| compound | space group | case | method | remark | result |
|---|---|---|---|---|---|
| ordered Ge0.8Si0.2C | Cm | - | MACE-MPA-0 (machine-learned potential) | - | bulk modulus 166 GPa |
| TaS2 | R-3m | -2% axial strain in the [11-20] direction | r2SCAN+D3(BJ) | - | density of states within about 0.2 eV of the Fermi level 0.478 states/eV per atom; mean Fermi velocity 5.533 10⁵ m/s; energy relative to the unstrained cell 4.173 meV/atom; uniaxial stress, positive in tension -3.403 GPa |
| LiLuNiPb | F-43m | under biaxial strain of +1.5% in the (001) plane, other dimensions fixed | HSE | - | calculated smallest direct gap 0.942 eV; hole mass (harmonic mean over directions) 0.173 m_e; energy relative to the unstrained cell 4.498 meV/atom; mean in-plane stress, positive in tension 2.659 GPa |
| InScGe2O7 | C2 | - | r²SCAN | - | mean distance from the In site to its 6 nearest neighbours 2.196 Å |
| TaNbCo2Al4 | P-4m2 | - | AM05 | - | volume 14.3 Å³/atom |
| CrMnAl | I4mm | - | LAK | - | density of states within about 0.2 eV of the Fermi level 0.557 states/eV per atom; mean Fermi velocity 3.154 10⁵ m/s |
| C6H2Cl4 | P21/c | - | DD-RSH-CAM | - | calculated band gap 6.07 eV |
| Zr2TiSe3Te3 | P3m1 | - | r2SCAN+rVV10 | - | volume 27.2 Å³/atom |
| Cd2SnCuSe4 | Imm2 | - | r2SCAN+rVV10 | - | energy of formation -0.20 eV/atom |
| CsMnVF6 | P-31m | - | BEEF-vdW | doubtful: it includes the strain energy of another functional's geometry | energy of formation -2.81 eV/atom |
| Mn2PdAl3 | P4/mmm | FM | LDA | - | density of states within about 0.4 eV of the Fermi level 0.548 states/eV per atom; spin polarisation near the Fermi level -44.96 %; largest spin moment on one atom 1.965 μB |
| Na2LiRhH6 | P-3m1 | - | GGA-PBEsol | - | elastic constant C33 67.78 GPa; elastic constant C44 5.84 GPa; Poisson's ratio (Hill average) 0.215; longitudinal speed of sound in a polycrystal 4.054 km/s; transverse speed of sound in a polycrystal 2.444 km/s; elastic Debye temperature 357.6 K |
| Pt2Al3 | P-3m1 | -2.4% axial strain in the [0001] direction | PET-OMat-S (machine-learned potential) | without LO-TO splitting | top optical phonon 369 cm-1 |
| KScS2 | C2 | - | PET-MAD-S 1.6 (machine-learned potential) | - | bulk modulus 11 GPa |
| Mn2FeCoNi2 | P3m1 | using the Mn2FePtNi2 cell parameters | LDA | - | density of states within about 0.2 eV of the Fermi level 1.198 states/eV per atom; spin polarisation near the Fermi level -65.15 %; largest spin moment on one atom 3.420 μB |
| Ti2TaMoGe2 | Pmc21 | - | r²SCAN | - | density 8.801 g/cm³; mean distance to the nearest neighbour 2.588 Å; lattice constant a 3.441 Å; lattice constant b 8.353 Å; lattice constant c 6.800 Å; mean distance from the Ti site to its first shell of neighbours 2.812 Å |